When Al-doped rutile TiO₂ with 2 Al replacing Ti and 1 O vacancy per 8 formula units (lowest arrangement found, (100) film at +2% biaxial strain, space group P1, the ideal rutile cell's axes, single domain at 0 K and fixed strain) is calculated with r²SCAN+rVV10 with PBEsol's Born charges and ε∞ (remark: this method missed its lab check; undoped rutile TiO2 comes out much too soft), the mean static relative permittivity is 48.9, the static k value in the film thickness direction is 28.1, the static ε_r (E ∥ a) is 28.1, the static dielectric constant along b is 30.8 and the c-axis static κ is 87.6.
When perovskite-phase CaHfO₃ ((001) film at 0% biaxial strain, space group Pnma, pseudocubic axes a ≤ b, single domain at 0 K and fixed strain) is calculated with r²SCAN+rVV10 with PBEsol's Born charges and ε∞ (remark: not checked against measurements; functionals give different space groups), the mean static relative permittivity is 27.4, the static k value in the film thickness direction is 23.5, the static ε_r (E ∥ a) is 23.2, the static dielectric constant along b is 35.4 and the c-axis static κ is 23.5.
When Ruddlesden-Popper-type Sr₂TiO₄ ((001) film clamped to the lattice of SrMoO3, space group Fmm2, the ideal Ruddlesden-Popper cell's axes a ≤ b, single domain at 0 K and fixed strain) is calculated with r²SCAN+rVV10 with PBEsol's Born charges and ε∞ (remark: this method missed its lab check; functionals disagree on how polar it is; the cell is polar, so this may be a frozen ferroelectric's response), the mean static relative permittivity is 427, the static k value in the film thickness direction is 17.0, the static ε_r (E ∥ a) is 630, the static dielectric constant along b is 630 and the c-axis static κ is 17.0.
We ran LDA on HfO₂:Si (9.38 cat%) in the monoclinic P21/c phase (stress-free, one quasi-random Hf29Si3O64 cell) and found that its ε_r^S (static, mean) is 17.9, its smallest principal component of the clamped static dielectric tensor is 15.5, its second-largest principal static permittivity at constant strain is 18.0 and its largest principal static ε_r at constant strain is 20.1.
When polar orthorhombic Hf₀.₅Zr₀.₅O₂ whose cation sites are 6.25% Y and 6.25% Sc, with 3.12% of the O sites vacant to compensate (stress-free, one quasi-random Hf14Zr14Y2Sc2O62 cell) is calculated with r²SCAN+rVV10 (remark: the polar phase is strongly distorted), the ε_r^S (static, mean) is 36.6, the static relative permittivity ε_r along the long axis a at constant strain is 21.2, the ε_b at fixed strain (static) is 31.4 and the ε_33^S (static, polar axis c) is 57.1.
When t-ZrO₂ (space group P42/nmc) with 6.25% Si placed in adjacent cation planes in turn, the planes perpendicular to b of the polar phase (stress-free, Zr30Si2O64 cell) is calculated with r2SCAN (remark: the same calculation in r2SCAN+rVV10 missed its lab check), the ε_r^S (static, mean) is 40.1, the smallest principal component of the clamped static dielectric tensor is 21.8, the second-largest principal static permittivity at constant strain is 44.1 and the largest principal static ε_r at constant strain is 54.3.
When tetragonal (P42/nmc) Hf0.5Zr0.5O2 with Ge on 6.25% of the cation sites and uncompensated vacancies on 1.56% of the O sites (stress-free, one quasi-random Hf15Zr15Ge2O63 cell) is calculated with HSE06 (remark: the same calculation in r2SCAN+rVV10 missed its lab check; the tetragonal cell is distorted, and is tetragonal only on average; functionals disagree widely), the ε_r^S (static, mean) is 27.3, the smallest principal component of the clamped static dielectric tensor is 19.6, the second-largest principal static permittivity at constant strain is 31.0 and the largest principal static ε_r at constant strain is 31.2.
We ran r2SCAN on polar orthorhombic (Pca21) HfO₂ with Sc on 6.25% of the cation sites and compensating vacancies on 1.56% of the O sites ((001) film at 0% biaxial strain, one quasi-random Hf30Sc2O63 cell) (remark: not checked against measurements) and found that its ε_r^S (static, mean) is 21.4, its out-of-plane static dielectric constant at fixed strain is 22.3, its ⟨ε_∞⟩ is 4.67, its static relative permittivity ε_r along the long axis a at constant strain is 19.0, its ε_b at fixed strain (static) is 22.9 and its ε_33^S (static, polar axis c) is 22.3.
When P42/nmc-phase ZrO₂ (tetragonal) (clamped to the polar phase's (111) plane at 0% biaxial strain, in its own lowest orientation) is calculated with r2SCAN (remark: the same calculation in r2SCAN+rVV10 missed its lab check), the ε_r^S (static, mean) is 56.7, the clamped out-of-plane static dielectric constant, with the fourfold axis tilted about 55° from the normal is 59.2, the smallest principal component of the clamped static dielectric tensor is 17.9, the second-largest principal static permittivity at constant strain is 71.6 and the largest principal static ε_r at constant strain is 80.6.
When tetragonal (P42/nmc) ZrO2 with Ga on 6.25% of the cation sites and compensating vacancies on 1.56% of the O sites (clamped to the polar phase's (111) plane at 0% biaxial strain, in its own lowest orientation, one quasi-random Zr30Ga2O63 cell) is calculated with r2SCAN (remark: the same calculation in r2SCAN+rVV10 missed its lab check), the ε_r^S (static, mean) is 47.9, the clamped out-of-plane static dielectric constant, with the fourfold axis tilted about 55° from the normal is 44.6, the smallest principal component of the clamped static dielectric tensor is 19.0, the second-largest principal static permittivity at constant strain is 58.2 and the largest principal static ε_r at constant strain is 66.4.
We ran HSE06 on P42/nmc-phase Hf₀.₇₅Zr₀.₂₅O₂ with 4.69% O-site vacancies left uncompensated (stress-free, one quasi-random Hf24Zr8O61 cell) (remark: the same calculation in r2SCAN+rVV10 missed its lab check; functionals disagree widely) and found that its ε_r^S (static, mean) is 74.9, its smallest principal component of the clamped static dielectric tensor is 18.0, its second-largest principal static permittivity at constant strain is 98.9 and its largest principal static ε_r at constant strain is 107.9.
When polar orthorhombic (Pca21) Hf₀.₅Zr₀.₅O₂ with Sc on 6.25% of the cation sites and compensating vacancies on 1.56% of the O sites ((001) film at 0% biaxial strain, one quasi-random Hf15Zr15Sc2O63 cell) is calculated with LDA (remark: not checked against measurements), the ε_r^S (static, mean) is 22.6, the out-of-plane static dielectric constant at fixed strain is 23.7, the ⟨ε_∞⟩ is 5.28, the static relative permittivity ε_r along the long axis a at constant strain is 19.9, the ε_b at fixed strain (static) is 24.2 and the ε_33^S (static, polar axis c) is 23.7.
When perovskite-phase SrTiO₃ ((111) film clamped to the lattice of CaRuO3, space group P-1, pseudocubic axes a ≤ b ≤ c, single domain at 0 K and fixed strain) is calculated with PBEsol (remark: the same calculation in r2SCAN+rVV10 missed its lab check; a very soft mode makes the permittivity uncertain normal to the film; functionals disagree over twofold along one direction; omits the quantum motion that keeps real SrTiO3 non-polar), the mean static relative permittivity is 470, the static k value in the film thickness direction is 750, the static ε_r (E ∥ a) is 510, the static dielectric constant along b is 479 and the c-axis static κ is 421.
We ran r²SCAN+rVV10 on Gd-substituted m-phase HfO₂ (P21/c) with a Gd cation fraction of 12.5% and a compensating O-vacancy fraction of 3.12% (clamped to the polar phase's (001) plane at -2% biaxial strain, in its own lowest orientation, one quasi-random Hf28Gd4O62 cell) (remark: not checked against measurements) and found that its ε_r^S (static, mean) is 16.6, its out-of-plane static permittivity at fixed strain, long axis along the film normal and twofold axis in plane is 15.0, its ⟨ε_∞⟩ is 4.52, its smallest principal component of the clamped static dielectric tensor is 14.6, its second-largest principal static permittivity at constant strain is 17.3 and its largest principal static ε_r at constant strain is 18.0.
When Mg/Mo co-doped tetragonal ZrO₂ (P42/nmc) with 3.12% Mg and 3.12% Mo on the cation sites (stress-free, one quasi-random Zr30MgMoO64 cell) is calculated with r2SCAN (remark: the same calculation in r2SCAN+rVV10 missed its lab check), the ε_r^S (static, mean) is 49.3, the smallest principal component of the clamped static dielectric tensor is 19.4, the second-largest principal static permittivity at constant strain is 61.9 and the largest principal static ε_r at constant strain is 66.7.
We ran LDA on Ti-alloyed polar Pca2₁ Hf₀.₅Zr₀.₅O₂ with Ti on 6.25% of cation sites ((001) film at -2% biaxial strain, one quasi-random Hf15Zr15Ti2O64 cell) (remark: not checked against measurements) and found that its ε_r^S (static, mean) is 22.8, its out-of-plane static dielectric constant at fixed strain is 23.5, its ⟨ε_∞⟩ is 5.49, its static relative permittivity ε_r along the long axis a at constant strain is 20.1, its ε_b at fixed strain (static) is 24.6 and its ε_33^S (static, polar axis c) is 23.5.